Simulation summary

The band of the scissor of SiH2 bonded to C and Si (one mode per cell) at the reacting site before the step SiH2CH3* → SiH* + CH4(g) (at two bonded surface atoms (Si-SiH2CH3 and Si-H)) on (110)-oriented silicon with hydrogen surface termination outside the reaction site (1.3 nm² surface cell) was studied in DFT-PBEsol (remark: not checked against measurements; rough, from few k-points), where its infrared intensity per cell, sum of the two in-plane polarizations equals 110 km/mol. Within DFT-PBEsol, the band of the Al-O stretch of OH bonded to two Al (mixed with the motion of the slab's own bonds; one mode per cell) at the reacting site after the step O-H* + SiMe3Cl → O-SiMe3* + HCl on hydroxylated α-Al₂O₃(0001) with a bridging OH density of 15.3 nm⁻² (1.4 nm² surface cell) (remark: not checked against measurements; the product may have lower forms; less sure, as it couples to atoms that were held) is found to have a surface-normal component of the infrared intensity per cell of 3.1 km/mol. Within r²SCAN+rVV10, the band of the O-H stretch of OH bonded to Si (one mode per cell) at the reacting site before the step O-H* + SiMe3(OEt) → O-SiMe3* + EtOH on a-SiO₂ surface at a coverage of 4.1 OH/nm² (1.5 nm² surface cell) (remark: not checked against measurements; one small patch, and a learned potential made the glass) is found to have a surface-normal component of the infrared intensity per cell of 5.0 km/mol. Within DFT-PBEsol, the band of the antisymmetric C-H stretch of CH3 bonded to C (4 modes per cell) at the reacting site after the step N-H* + Hf(MeCp)2Me(OMe) → N-Hf(MeCp)2(OMe)* + CH4 on (0001) face of beta-Si₃N₄ carrying 6.0 NH₂ sites and 6.0 NH sites per nm² (1.5 nm² surface cell) (remark: not checked against measurements; the product may have lower forms) is found to have a surface-normal component of the infrared intensity per cell of 6.8 km/mol. The band of the symmetric C-H stretch of CH3 bonded to C (one mode per cell) at the reacting site after the step O-H* + ZnEt2 → O-ZnEt* + C2H6 on hydroxylated monoclinic HfO2(-111), with 2.3 terminal OH and 2.3 bridging OH per nm² (1.3 nm² cell) was studied in DFT-PBEsol (remark: not checked against measurements; the product may have lower forms), where its surface-normal component of the infrared intensity per cell equals 0.9 km/mol. The band of the antisymmetric deformation of SiH3 bonded to Si (2 modes per cell) at the reacting site after the step Si2H6(g) → Si2H5* + H* (at neighbouring atoms of two dimers in one row (bare Ge and bare Ge)) on bare germanium (001) surface with a 2×1 reconstruction (2.6 nm² surface cell) was studied in DFT-PBEsol (remark: not checked against measurements; the product may have lower forms; rough, from few k-points), where its infrared intensity per cell, sum of the two in-plane polarizations equals 48 km/mol.